Computed values

* cubic gallium arsenide (GaAs) (#216), interstitial Zn atom at the Ga-type core of the Frank partial of vacancy character, b = 1/3⟨111⟩, line direction ⟨110⟩, stacking fault on (111), lowest-energy core structure found, one defect per 16.0 Å of dislocation line: DFT (r2SCAN) nearest-neighbour distance of Zn in the bulk, charge state +2 2.51 angstrom, Lowdin charge of Zn, bulk defect in charge state +2 1.40 e